Computed values

r2SCAN predicts that Cu2Zn3(AsO4)4 (P1, no. 1) has a modulus of rigidity (G) of 27.9 GPa, a modulus of elasticity of 70.6 GPa, a Poisson coefficient of 0.26, a crystallographic density Dx of 4.71 g/cm^3, a B of 43.8 GPa and a universal anisotropy index (5G_V/GR + KV/KR − 6) of 1.7. r2SCAN predicts that K2GaF5 (C2/m, no. 12) has a b-axis electron effective mass of 0.54 m_0, a me* at 20° from a of 0.62 m_0 and a me* at 20° from the ab-plane normal of 0.65 m_0.